Compound, Symmetry, Case, Method, Remark, Result
lead zirconate titanate 50/50 (Pb2ZrTiO6), "R3m, no. 160", Zr-site Pd, r2SCAN, a lower state may be missing; the spin is unsure; this charge state isn't settled, "local magnetic moment on the Pd atom in charge state +5, within its PAW sphere 0.02 μ_B"
a bilayer of BiTeBr (Br-Bi-Te from the bottom) on BiTeBr (Te-Bi-Br from the bottom) with its upper layer shifted 5/12 of the cell's long diagonal from AbC CaB stacking, -, "sites lettered from the bottom, anions in capitals, AbC AbC is at 1/3", r²SCAN+rVV10, not checked against measurements, relative energy with respect to AbC AbC stacking 10.74 meV per unit cell; van der Waals gap (distance between facing atomic planes) 3.071 Å
a-In-Ga-O (cation ratio In:Ga = 2:1), -, "quenched sample no. 8, free of defects", LAK ΔSCF on r²SCAN geometries, such values missed their lab check; a learned potential made the glass, change in mean BE(O 1s) − mean BE(In 3d) vs. crystalline In2O3 0.07 eV; change in the average O 1s − Ga 2p binding energy difference relative to crystalline β-Ga2O3 -0.39 eV
periodic (111) heterostructure of alternating SrZrO3 and BaZrO3 perovskite layers, -, "3 and 1 cation planes in alternation, σ = 0 cell, space group P21, pc a ≤ b ≤ c, monodomain, clamped, 0 K", LDA, "not checked against measurements; the cell is polar, so this may be a frozen ferroelectric's response", min. principal dielectric constant (static) 31.6; second-largest eigenvalue of the total (electronic + ionic) dielectric tensor 36.8; ε_static (largest eigenvalue) 37.6